sodium biselenate (space group P2$_{1}$/c), uniaxial strain ∥ [001]: +1.2%; r2SCAN meta-GGA; maximum first-shell bond length around oxygen: 1.648 angstrom; ⟨ε$_{⊥}$⟩: -0.346 %